{"formula": "INbO2", "sg": "Pnma", "xc": "r2SCAN+rVV10, an upper bound", "E_nonpolar − E_polar [meV atom⁻¹]": 0.0, "polarization switching barrier [meV atom⁻¹]": 0.0}
{"formula": "HO2Sc", "sg": "R3m", "xc": "r2SCAN+rVV10", "E_nonpolar − E_polar [meV atom⁻¹]": 27.7, "polarization switching barrier [meV atom⁻¹]": 27.7}
{"formula": "BiGaO3", "sg": "Cm", "xc": "r2SCAN meta-GGA", "E_nonpolar − E_polar [meV atom⁻¹]": 189.7, "polarization switching barrier [meV atom⁻¹]": 189.7}
{"formula": "NNbO2Sr", "sg": "I4cm", "xc": "r2SCAN meta-GGA", "E_nonpolar − E_polar [meV atom⁻¹]": 41.7, "polarization switching barrier [meV atom⁻¹]": 41.7}